Crystal; Symmetry; System; Functional; Remark; Surface formation energy [J/m²]
Ti2Co(100); I4/mcm; 5.8 Å film; r²SCAN+rVV10; -; 2.6
Y2Te3; Fddd; (100) surface, 8.6 Å film; r²SCAN+SOC; doubtful: it includes the strain energy of another functional's geometry; 0.7
NiFe(101); I4_1/amd; 12.5 Å film; r²SCAN; -; 2.7
ZrTiCu(100); P4/nmm; 7.6 Å film; r²SCAN; -; 2.1
Zr2Fe3Si(10-10); P6_3/mmc; 12.8 Å film; r²SCAN+rVV10; doubtful: it includes the strain energy of another functional's geometry; 2.7
Y2Al3Si2(001); C2/m; 12.9 Å film; r²SCAN+SOC; -; 1.2
low-temperature orthorhombic NaCN; Pmmn; (001) surface, 4.9 Å film; HISS; doubtful: it includes the strain energy of another functional's geometry; 0.4
YGeBi(001); Cmcm; 12.4 Å film; r²SCAN; -; 0.6
Cd2SeTe(110); Pmn2_1; 8.0 Å film; PET-MAD-S 1.6 (machine-learned potential); -; 0.5
Ca4AuSnN2(010); Amm2; 7.0 Å film; optB88-vdW; doubtful: it includes the strain energy of another functional's geometry; 1.1
alpha-divanadium pentoxide(100); Pmmn; 7.1 Å film; r²SCAN+D3(BJ)-ATM; -; 0.6
BaScSi(100); P4/nmm; 9.5 Å film; r²SCAN; -; 0.9